DFT results

At the PBEsol level, BaLaTi$_{2}$N$_{5}$ (P4/mmm) shows an average DOS within approximately ±0.2 eV of the Fermi level of 0.606 states/eV per atom, an arithmetic mean of the Voigt and Reuss shear moduli of 68.27 GPa, a VRH-averaged elastic modulus E of 179.2 GPa, a second-order elastic constant C$_{11}$ of 274.6 GPa, a second-order elastic constant C$_{12}$ of 136.5 GPa and a second-order elastic constant C$_{13}$ of 97.94 GPa.

According to TM, Fr$_{2}$P$_{3}$ (Fmmm) (remark: doubtful: it includes the strain energy of another functional's geometry) has a formation enthalpy of -0.5 eV/atom.

According to HSE06, SnVF$_{5}$ (Immm) (spins alternating (110) planes) (remark: doubtful: the cells may be in different spin or electronic states, so their differences needn't come from the stated change) has a calculated band gap of 3.4 eV.

At the r2SCAN+D4 level, Ca$_{3}$MgZn$_{2}$N$_{2}$P$_{2}$ (Pm) shows a CBM effective mass of 0.75 m₀.

According to optB88-vdW, HfSeTe (I2$_{1}$2$_{1}$2$_{1}$) has a mean atomic volume of 35 A^3/atom.

At the SevenNet-0 (machine-learned potential) level, Zn3CuS4 (P-43m) (+3% uniaxial strain along [111]) shows a mean atomic volume of 20 A^3/atom.

According to r2SCAN, V2Fe2PtNi3 (I4mm) (on the lattice of Mn2Fe2PtNi3) (remark: doubtful: it relaxed to a cell whose proportions differ from the given one's by over 8%) has a second-order elastic constant C$_{13}$ of 174.4 GPa, a second-order elastic constant C$_{33}$ of 281.2 GPa, a second-order elastic constant C$_{44}$ of 113.3 GPa, a largest local spin magnetic moment μ$_{spin}$ of 3.155 Bohr magnetons, a ν$_{H}$ of 0.311 and a longitudinal sound velocity v$_{l}$ (polycrystalline) of 4.997 km s⁻¹.

According to vdW-DF-C09, ZrAl3-type MnPd$_{3}$ (remark: not the ground state; doubtful: it includes the strain energy of another functional's geometry) has a formation enthalpy of -0.2 eV/atom.

According to rev-vdW-DF2, TiSOCl$_{6}$ (P$\bar{1}$) (-2% biaxial strain in the (001) plane) has a CBM effective mass of 2.49 m₀.

According to AM05, Ti$_{4}$CrMoPt$_{2}$ (P4/mmm) has an average DOS within approximately ±0.2 eV of the Fermi level of 0.728 states/eV per atom.

At the r2SCAN level, Mg$_{2}$HgMnTe$_{4}$ (P3m1) (remark: not the ground state) shows a formation enthalpy of -0.7 eV/atom.

According to LDA, K$_{2}$PdH$_{6}$ (Fm$\bar{3}$m) has a calculated direct band gap of 3.193 eV.